Simulation summary

r2SCAN+rVV10 run on a-SiO2, one N2 molecule, lowest-energy interstitial site of one cell, centre 3.1 Å from the nearest pristine host atom, shortest contact with the host N···O 3.07 Å (remark: not checked against measurements; a learned potential made the glass) finished: solution energy (from the free gas, negative if bound) = -0.28 eV, zero-point correction to the solution energy = 0.03 eV